Calculated properties

H2O* → OH* + H* on Mo(110) precovered with 10.7 O/nm², in-plane cell area 1.12 nm² / rev-vdW-DF2 (remark: not checked against measurements; the layer rearranges into a lower form than its reference; the layer has a lower arrangement that the search missed) / reaction energy for separately adsorbed reactants and products: -1.00 eV
Ru(0001) (clean surface), reaction Ru(chd)(CO)3 → Ru(chd)(CO)2* + CO* (Ru(chd)(CO)3 = tricarbonyl(1,3-cyclohexadiene)ruthenium) at a full inhibitor layer of ethanol (bound by EtOH → C2H5O* + ½ H2; 5.7 per nm²), A = 1.57 nm² per cell / optB88-vdW//r2SCAN+rVV10 (remark: not checked against measurements; a spectator ligand has slipped on or left its metal; the inhibitors move aside, over an unknown barrier) / reaction energy from the separated reactants to the adsorbed products: -1.46 eV
amorphous SiO2 with 4.1 OH per nm², reaction O-H* + AlEt3 → O-AlEt2* + C2H6 (AlEt3 = triethylaluminium), 1.45 nm² cell / r2SCAN+rVV10 (remark: not checked against measurements; one patch of a glass that a learned potential made; the slab has a lower form) / reaction energy from the separated reactants to the adsorbed products: -2.95 eV / E(separated products) − E(separated reactants): -2.68 eV / energy of desorption of the volatile product: 0.27 eV